crystal	space group	system	theory	chroma C*	share of sunlight that a flat surface absorbs [%]	transmittance of daylight through a film 200 nm thick [%]	width of the hyperbolic range of photon energy [eV]	contrast of the reflectance between polarisations at 633 nm [points]
Ti$_{2}$Se$_{2}$S	Immm	wavelength: 633, thickness: 200	DFT (PBEsol)	5	53	0.0	0.00	6